Calculated properties

[GGA-PBEsol] (11-20)-oriented rhombohedral Cd2HgZn2S5 surface (space group R3m, #160), 4.0 Å thick film: surface energy σ = 0.30 J m-2
[PBE+D3] (1 1 0)-oriented tetragonal Cs2RbI3 surface (space group I4/mmm, #139), 7.5 Å thick film: VBM depth below vacuum = 5.25 eV